Computed values

MgAl<sub>2</sub>Se<sub>4</sub> (I-42m, tetragonal) by HSE => formation energy per atom -1.12 eV/atom
InAl<sub>3</sub>Sb<sub>3</sub>As (R3m, rhombohedral) by GGA-PBEsol => formation energy per atom -0.14 eV/atom
Ti3Ru2PtFe3Al3 (Imm2) by HSE => formation energy per atom -0.60 eV/atom
Cd<sub>4</sub>HgSTe<sub>4</sub> (R3m, rhombohedral) by r²SCAN => formation energy per atom -0.51 eV/atom
GeSi<sub>3</sub> (I-42d, tetragonal) by HSE => formation energy per atom 0.01 eV/atom
Ta2WMo3 (P4/mmm) by DFT-LDA (remark: doubtful: it includes the strain energy of another functional's geometry) => formation energy per atom -0.14 eV/atom
MnPtH<sub>6</sub> (R-3, rhombohedral) by r²SCAN+rVV10 (remark: doubtful: it includes the strain energy of another functional's geometry) => formation energy per atom -0.03 eV/atom
Hg<sub>3</sub>BeSeTe<sub>3</sub> (Pmm2, orthorhombic) by PET-OMAD-S (machine-learned potential) => formation energy per atom -0.19 eV/atom
In4Sb3P (P-43m) by GGA-PBEsol => formation energy per atom -0.07 eV/atom
PtTeSe (Pmn21) by GGA-PBEsol => formation energy per atom -0.24 eV/atom
V3Fe (Pm-3n) by r²SCAN => formation energy per atom -0.06 eV/atom
K5H4F (C2/m) by r²SCAN => formation energy per atom -0.81 eV/atom